At the DFT (r2SCAN) level, an O atom (bonded to 1 In, 1 Ga and 1 Zn; to 2 In and 1 Zn without the defect; 1.89 Å from the defect) at an O vacancy (charge +2; the missing O was bonded to 2 In, 1 Ga and 1 Zn; nearest metals Ga at 2.0 Å, Zn at 2.0 Å, In at 2.2 Å, In at 2.7 Å and In at 2.8 Å) in amorphous InGaZnO₄ with a low mass density of 5.53 g cm⁻³ (remark: such values missed their lab check; a learned potential made the glass) shows a quadrupole coupling C_Q of ¹⁷O of 5.40 MHz and a field-gradient asymmetry η of 0.31.